Calculated properties

With HSE, we obtain for phosphorus on the oxygen site (P_O) (site 2 of 2) in tetragonal Ba3Fe2O5Te (No. 123) (1/15 substitution) (remark: not the ground state) a total magnetic moment per cell of 28.34 Bohr magnetons and a maximum local spin moment of 4.049 Bohr magnetons.

Calculations on Ge substituting for P (site 2 of 2) in Cu3P2O8 (R3) (1 in 4) with GGA-PBEsol (remark: not the ground state) yield a total magnetic moment per cell of 3 Bohr magnetons and a maximum local spin moment of 0.585 Bohr magnetons.

Calculations on sodium on the aluminum site (Na_Al) in calcium titanate-type MgAl2O4 (Na doping level: 25%) with MS1 yield a total magnetic moment per cell of 2 Bohr magnetons and a maximum local spin moment of 0.579 Bohr magnetons.

With r²SCAN+rVV10, we obtain for Mo substituting for V in Ca2VN3 (Cmc21) (1 in 6) a total magnetic moment per cell of 1 Bohr magnetons and a maximum local spin moment of 0.314 Bohr magnetons.